Calculated properties

Calculations on Al5 Co1 Cu1 Ir1 Ti2 in Pm with SevenNet-0 (machine-learned potential) yield a bulk modulus B0 of 144 GPa. With rigid-ion Morse (force field), we obtain for ScAl3O6 in R-3 a bulk modulus B0 of 253 GPa.